| Crystal | Space group | Functional | Result |
|---|---|---|---|
| TiSi5C6 | P3m1 | GGA-PBEsol | lowest ω_opt(Γ) (< 0 if imaginary) 77.38 cm-1 |
| CsCl3 (cesium chloride) | R-3m | r²SCAN+rVV10+SOC | mean atomic volume 30.6 Å³/atom |
| SnSi5 (tin silicide) | P3m1 | mBEEF | me* 0.30 m_0 |
| AgYTe2 (silver yttrium telluride) | R3m | r²SCAN+rVV10 | mean atomic volume 35.4 Å³/atom |